InGaZnO4 in P2/m, O vacancy, ordered cation arrangement, at the O site with 1 Ga and 3 In nearest neighbours, mean distance 2.15 Å, net magnetization 0 μB in charge state +2 and 1 μB in charge state +1, metastable structure in charge state +1
functional: DD-r2SCAN
remark: one charge is never the lowest (negative U); such values missed their lab check
vertical photoionization energy (electron release from charge +1): 1.72 eV
vertical emission energy if radiative (hole capture at charge +1): 2.36 eV

gas-phase reaction Fe(C6H6)(chd) → Fe(C6H6) + chd, chd: 1,3-cyclohexadiene
functional: a collision-limit estimate on ωB97M-V//PBE0-D3(BJ)
remark: not checked against measurements; the functionals disagree widely; spin-contaminated
log10 of an upper bound on the high-pressure rate constant in s⁻¹ (200 °C): -2.8
log10 of an upper bound on the high-pressure rate constant in s⁻¹ (300 °C): 1.2
log10 of an upper bound on the high-pressure rate constant in s⁻¹ (400 °C): 4.0

monoclinic P21/c phase of ZrO2 with 3.12 cat.% Si and an uncompensated O-vacancy site fraction of 1.56%, fully relaxed, single Zr31SiO63 SQS
functional: HSE06 on r2SCAN+rVV10 geometries
remark: not checked against measurements
theoretical band gap (counting any defect levels): 1.93 eV

YB12 in Fm-3m, r2SCAN-relaxed structure
functional: PBEsol + Boltzmann transport with a constant mean free path
remark: the same calculation in r2SCAN missed its lab check
ordinary weak-field Hall coefficient at 295 K (negative if electron-like): -4.75 ×10⁻¹⁰ m³/C